Calculated properties

[DFT (r2SCAN)] Ge3O8Ti [Cmmm], temperature: 300: highest principal lattice thermal conductivity (LTC) at room temperature from an r2SCAN phonon BTE calculation = 29.32 W/(m K), mean κ_lat at room temperature with no phonon–isotope scattering (r2SCAN phonon BTE) = 24.25 W/(m K), proportion of heat-carrying phonon scattering due to four-phonon interactions in an r2SCAN BTE calculation at room temperature = 4.0 %, cutoff MFP giving half of the total lattice thermal conductivity at room temperature by the BTE with the r2SCAN meta-GGA = 45.6 nm, aa component of the lattice thermal conductivity tensor at room temperature (BTE with r2SCAN force constants) = 20.82 W/(m K), r2SCAN lattice thermal conductivity κL in the b direction at room temperature from the phonon Boltzmann equation = 20.66 W/(m K)
[DFT (r2SCAN)] MgNa4O6W [C2], temperature: 300: highest principal lattice thermal conductivity (LTC) at room temperature from an r2SCAN phonon BTE calculation = 4.78 W/(m K), mean κ_lat at room temperature with no phonon–isotope scattering (r2SCAN phonon BTE) = 4.04 W/(m K), proportion of heat-carrying phonon scattering due to four-phonon interactions in an r2SCAN BTE calculation at room temperature = 10.9 %, cutoff MFP giving half of the total lattice thermal conductivity at room temperature by the BTE with the r2SCAN meta-GGA = 30.1 nm, aa component of the lattice thermal conductivity tensor at room temperature (BTE with r2SCAN force constants) = 4.78 W/(m K), r2SCAN lattice thermal conductivity κL in the b direction at room temperature from the phonon Boltzmann equation = 3.85 W/(m K)
[r²SCAN+rVV10] Sn2TeSe [P21/c]: highest principal lattice thermal conductivity (LTC) at room temperature from an r2SCAN phonon BTE calculation = 1.52 W/(m K)
[DFT (r2SCAN)] M-YTaO4 [C2/c]: highest principal lattice thermal conductivity (LTC) at room temperature from an r2SCAN phonon BTE calculation = 6.47 W/(m K)
[DFT (r2SCAN)] thallium indium diselenide (TlInSe2) [R3m], temperature: 300: highest principal lattice thermal conductivity (LTC) at room temperature from an r2SCAN phonon BTE calculation = 1.05 W/(m K), mean κ_lat at room temperature with no phonon–isotope scattering (r2SCAN phonon BTE) = 0.94 W/(m K), proportion of heat-carrying phonon scattering due to four-phonon interactions in an r2SCAN BTE calculation at room temperature = 16.5 %, cutoff MFP giving half of the total lattice thermal conductivity at room temperature by the BTE with the r2SCAN meta-GGA = 4.3 nm, aa component of the lattice thermal conductivity tensor at room temperature (BTE with r2SCAN force constants) = 1.05 W/(m K), r2SCAN lattice thermal conductivity κL in the b direction at room temperature from the phonon Boltzmann equation = 1.05 W/(m K)
[DFT (r2SCAN)] magnesium oxide (MgO), temperature: 300: highest principal lattice thermal conductivity (LTC) at room temperature from an r2SCAN phonon BTE calculation = 58.16 W/(m K), mean κ_lat at room temperature with no phonon–isotope scattering (r2SCAN phonon BTE) = 66.32 W/(m K), proportion of heat-carrying phonon scattering due to four-phonon interactions in an r2SCAN BTE calculation at room temperature = 10.2 %, cutoff MFP giving half of the total lattice thermal conductivity at room temperature by the BTE with the r2SCAN meta-GGA = 43.2 nm, aa component of the lattice thermal conductivity tensor at room temperature (BTE with r2SCAN force constants) = 58.16 W/(m K), r2SCAN lattice thermal conductivity κL in the b direction at room temperature from the phonon Boltzmann equation = 58.16 W/(m K) [expt.: thermal conductivity 36 W/(m K) (approximate value)]
[DFT (r2SCAN)] Mg2O3Zn [Immm], temperature: 300: highest principal lattice thermal conductivity (LTC) at room temperature from an r2SCAN phonon BTE calculation = 20.08 W/(m K), mean κ_lat at room temperature with no phonon–isotope scattering (r2SCAN phonon BTE) = 17.72 W/(m K), proportion of heat-carrying phonon scattering due to four-phonon interactions in an r2SCAN BTE calculation at room temperature = 11.3 %, cutoff MFP giving half of the total lattice thermal conductivity at room temperature by the BTE with the r2SCAN meta-GGA = 210.1 nm, aa component of the lattice thermal conductivity tensor at room temperature (BTE with r2SCAN force constants) = 20.08 W/(m K), r2SCAN lattice thermal conductivity κL in the b direction at room temperature from the phonon Boltzmann equation = 16.44 W/(m K)
[DFT (r2SCAN)] LaSmO2Te [I4mm], temperature: 300: highest principal lattice thermal conductivity (LTC) at room temperature from an r2SCAN phonon BTE calculation = 8.76 W/(m K), mean κ_lat at room temperature with no phonon–isotope scattering (r2SCAN phonon BTE) = 7.08 W/(m K), proportion of heat-carrying phonon scattering due to four-phonon interactions in an r2SCAN BTE calculation at room temperature = 12.7 %, cutoff MFP giving half of the total lattice thermal conductivity at room temperature by the BTE with the r2SCAN meta-GGA = 17.1 nm, aa component of the lattice thermal conductivity tensor at room temperature (BTE with r2SCAN force constants) = 8.76 W/(m K), r2SCAN lattice thermal conductivity κL in the b direction at room temperature from the phonon Boltzmann equation = 8.76 W/(m K)
[DFT (r2SCAN)] lanthanum arsenate (LaAsO4) [I4_1/amd], temperature: 300: highest principal lattice thermal conductivity (LTC) at room temperature from an r2SCAN phonon BTE calculation = 11.78 W/(m K), mean κ_lat at room temperature with no phonon–isotope scattering (r2SCAN phonon BTE) = 9.23 W/(m K), proportion of heat-carrying phonon scattering due to four-phonon interactions in an r2SCAN BTE calculation at room temperature = 5.7 %, cutoff MFP giving half of the total lattice thermal conductivity at room temperature by the BTE with the r2SCAN meta-GGA = 32.2 nm, aa component of the lattice thermal conductivity tensor at room temperature (BTE with r2SCAN force constants) = 7.94 W/(m K), r2SCAN lattice thermal conductivity κL in the b direction at room temperature from the phonon Boltzmann equation = 7.94 W/(m K)
[DFT (r2SCAN)] Nb3O6Sc [P-62m], temperature: 300: highest principal lattice thermal conductivity (LTC) at room temperature from an r2SCAN phonon BTE calculation = 39.98 W/(m K), mean κ_lat at room temperature with no phonon–isotope scattering (r2SCAN phonon BTE) = 32.10 W/(m K), proportion of heat-carrying phonon scattering due to four-phonon interactions in an r2SCAN BTE calculation at room temperature = 2.1 %, cutoff MFP giving half of the total lattice thermal conductivity at room temperature by the BTE with the r2SCAN meta-GGA = 71.2 nm, aa component of the lattice thermal conductivity tensor at room temperature (BTE with r2SCAN force constants) = 39.98 W/(m K), r2SCAN lattice thermal conductivity κL in the b direction at room temperature from the phonon Boltzmann equation = 39.98 W/(m K)
[DFT (r2SCAN)] Mg3N2 [R-3c], temperature: 300: highest principal lattice thermal conductivity (LTC) at room temperature from an r2SCAN phonon BTE calculation = 17.35 W/(m K), mean κ_lat at room temperature with no phonon–isotope scattering (r2SCAN phonon BTE) = 17.09 W/(m K), proportion of heat-carrying phonon scattering due to four-phonon interactions in an r2SCAN BTE calculation at room temperature = 2.9 %, cutoff MFP giving half of the total lattice thermal conductivity at room temperature by the BTE with the r2SCAN meta-GGA = 39.6 nm, aa component of the lattice thermal conductivity tensor at room temperature (BTE with r2SCAN force constants) = 15.76 W/(m K), r2SCAN lattice thermal conductivity κL in the b direction at room temperature from the phonon Boltzmann equation = 15.76 W/(m K)
[DFT (r2SCAN)] AsB2O6Rb [R-3]: highest principal lattice thermal conductivity (LTC) at room temperature from an r2SCAN phonon BTE calculation = 11.95 W/(m K)
[r²SCAN+rVV10] arsenopyrite-type AsOsS, temperature: 300: highest principal lattice thermal conductivity (LTC) at room temperature from an r2SCAN phonon BTE calculation = 44.89 W/(m K), mean κ_lat at room temperature with no phonon–isotope scattering (r2SCAN phonon BTE) = 40.33 W/(m K), proportion of heat-carrying phonon scattering due to four-phonon interactions in an r2SCAN BTE calculation at room temperature = 1.4 %, cutoff MFP giving half of the total lattice thermal conductivity at room temperature by the BTE with the r2SCAN meta-GGA = 151.4 nm, aa component of the lattice thermal conductivity tensor at room temperature (BTE with r2SCAN force constants) = 38.70 W/(m K), r2SCAN lattice thermal conductivity κL in the b direction at room temperature from the phonon Boltzmann equation = 35.97 W/(m K)
[r²SCAN+rVV10] AlBe4SbTe4 [R3m], temperature: 300: highest principal lattice thermal conductivity (LTC) at room temperature from an r2SCAN phonon BTE calculation = 38.61 W/(m K), mean κ_lat at room temperature with no phonon–isotope scattering (r2SCAN phonon BTE) = 43.17 W/(m K), proportion of heat-carrying phonon scattering due to four-phonon interactions in an r2SCAN BTE calculation at room temperature = 9.3 %, cutoff MFP giving half of the total lattice thermal conductivity at room temperature by the BTE with the r2SCAN meta-GGA = 112.7 nm, aa component of the lattice thermal conductivity tensor at room temperature (BTE with r2SCAN force constants) = 38.61 W/(m K), r2SCAN lattice thermal conductivity κL in the b direction at room temperature from the phonon Boltzmann equation = 38.61 W/(m K)
[DFT (r2SCAN)] BiPdPtSbSc2 [I2_12_12_1], temperature: 300, grain: 50: highest principal lattice thermal conductivity (LTC) at room temperature from an r2SCAN phonon BTE calculation = 7.56 W/(m K), mean κ_lat at room temperature with no phonon–isotope scattering (r2SCAN phonon BTE) = 7.30 W/(m K), proportion of heat-carrying phonon scattering due to four-phonon interactions in an r2SCAN BTE calculation at room temperature = 4.1 %, cutoff MFP giving half of the total lattice thermal conductivity at room temperature by the BTE with the r2SCAN meta-GGA = 105.2 nm, aa component of the lattice thermal conductivity tensor at room temperature (BTE with r2SCAN force constants) = 7.56 W/(m K), r2SCAN lattice thermal conductivity κL in the b direction at room temperature from the phonon Boltzmann equation = 7.38 W/(m K)
[DFT (r2SCAN)] CuMoNbTe4 [Pbcm], temperature: 300: highest principal lattice thermal conductivity (LTC) at room temperature from an r2SCAN phonon BTE calculation = 10.33 W/(m K), mean κ_lat at room temperature with no phonon–isotope scattering (r2SCAN phonon BTE) = 8.38 W/(m K), proportion of heat-carrying phonon scattering due to four-phonon interactions in an r2SCAN BTE calculation at room temperature = 3.6 %, cutoff MFP giving half of the total lattice thermal conductivity at room temperature by the BTE with the r2SCAN meta-GGA = 130.4 nm, aa component of the lattice thermal conductivity tensor at room temperature (BTE with r2SCAN force constants) = 10.33 W/(m K), r2SCAN lattice thermal conductivity κL in the b direction at room temperature from the phonon Boltzmann equation = 4.11 W/(m K)
[DFT (r2SCAN)] LaIrO3 [Pnma]: highest principal lattice thermal conductivity (LTC) at room temperature from an r2SCAN phonon BTE calculation = 7.50 W/(m K)
[DFT (r2SCAN)] Al10F36MgNiTl2 [P-1], temperature: 300 (remark: without scattering by spins): highest principal lattice thermal conductivity (LTC) at room temperature from an r2SCAN phonon BTE calculation = 3.01 W/(m K), mean κ_lat at room temperature with no phonon–isotope scattering (r2SCAN phonon BTE) = 2.60 W/(m K), r2SCAN lattice thermal conductivity κL in the b direction at room temperature from the phonon Boltzmann equation = 2.71 W/(m K), κph ∥ c (300 K, BTE, r2SCAN) = 2.99 W/(m K)
[DFT (r2SCAN)] BeP2Si [Pna2_1], temperature: 300: highest principal lattice thermal conductivity (LTC) at room temperature from an r2SCAN phonon BTE calculation = 106.32 W/(m K), mean κ_lat at room temperature with no phonon–isotope scattering (r2SCAN phonon BTE) = 104.80 W/(m K), proportion of heat-carrying phonon scattering due to four-phonon interactions in an r2SCAN BTE calculation at room temperature = 4.9 %, cutoff MFP giving half of the total lattice thermal conductivity at room temperature by the BTE with the r2SCAN meta-GGA = 500.4 nm, aa component of the lattice thermal conductivity tensor at room temperature (BTE with r2SCAN force constants) = 106.32 W/(m K), r2SCAN lattice thermal conductivity κL in the b direction at room temperature from the phonon Boltzmann equation = 102.96 W/(m K)
[DFT (r2SCAN)] Zn5SeS4 [I-4], temperature: 300: highest principal lattice thermal conductivity (LTC) at room temperature from an r2SCAN phonon BTE calculation = 23.85 W/(m K), mean κ_lat at room temperature with no phonon–isotope scattering (r2SCAN phonon BTE) = 24.81 W/(m K), proportion of heat-carrying phonon scattering due to four-phonon interactions in an r2SCAN BTE calculation at room temperature = 16.0 %, cutoff MFP giving half of the total lattice thermal conductivity at room temperature by the BTE with the r2SCAN meta-GGA = 251.0 nm, aa component of the lattice thermal conductivity tensor at room temperature (BTE with r2SCAN force constants) = 23.85 W/(m K), r2SCAN lattice thermal conductivity κL in the b direction at room temperature from the phonon Boltzmann equation = 23.85 W/(m K)
[DFT (r2SCAN)] GeNaO4Rh [P4_122]: highest principal lattice thermal conductivity (LTC) at room temperature from an r2SCAN phonon BTE calculation = 18.38 W/(m K)
[r²SCAN+rVV10] AgCdRbTe2 [Pnma], temperature: 300: highest principal lattice thermal conductivity (LTC) at room temperature from an r2SCAN phonon BTE calculation = 0.60 W/(m K), mean κ_lat at room temperature with no phonon–isotope scattering (r2SCAN phonon BTE) = 0.53 W/(m K), proportion of heat-carrying phonon scattering due to four-phonon interactions in an r2SCAN BTE calculation at room temperature = 12.8 %, cutoff MFP giving half of the total lattice thermal conductivity at room temperature by the BTE with the r2SCAN meta-GGA = 16.8 nm, aa component of the lattice thermal conductivity tensor at room temperature (BTE with r2SCAN force constants) = 0.45 W/(m K), r2SCAN lattice thermal conductivity κL in the b direction at room temperature from the phonon Boltzmann equation = 0.60 W/(m K)
[DFT (r2SCAN)] CuLi2S4V [Pma2]: highest principal lattice thermal conductivity (LTC) at room temperature from an r2SCAN phonon BTE calculation = 2.75 W/(m K)
[DFT (r2SCAN)] spinel zinc cobaltite, temperature: 300, grain: 1000: highest principal lattice thermal conductivity (LTC) at room temperature from an r2SCAN phonon BTE calculation = 57.68 W/(m K), mean κ_lat at room temperature with no phonon–isotope scattering (r2SCAN phonon BTE) = 60.11 W/(m K), proportion of heat-carrying phonon scattering due to four-phonon interactions in an r2SCAN BTE calculation at room temperature = 4.1 %, cutoff MFP giving half of the total lattice thermal conductivity at room temperature by the BTE with the r2SCAN meta-GGA = 217.7 nm, aa component of the lattice thermal conductivity tensor at room temperature (BTE with r2SCAN force constants) = 57.68 W/(m K), r2SCAN lattice thermal conductivity κL in the b direction at room temperature from the phonon Boltzmann equation = 57.68 W/(m K)